DFT results

crystal & system & theory & remark & result \\
\hline
gaseous As2H4⁻ & doublet, anion of: diarsane & ωB97X-D3(BJ) & - & As-H bond distance 1.524 Å; separation between the arsenic atoms 3.019 Å \\
As dangling bond (backed by one Al, one Ga and one In) with added H near the interface of Al2O3 on As-terminated In0.5Ga0.5As(001) & 0.8 Å from interface 2 on the In$_{0.5}$Ga$_{0.5}$As side, bottom As-terminated In$_{0.5}$Ga$_{0.5}$As(001) surface in contact with Al$_{2}$O$_{3}$ & r²SCAN & one site in one model; this method missed its lab check & equilibrium As-H bond length, charge state 0 1.521 Å; harmonic As-H stretch frequency at charge 0 2133 1/cm; anharmonic As-H stretch LVM frequency, charge state 0 2052 1/cm; harmonic As-D stretching-mode wavenumber in the 0 charge state 1519 1/cm; anharmonic As-deuterium stretching vibrational frequency in the 0 charge state 1478 1/cm \\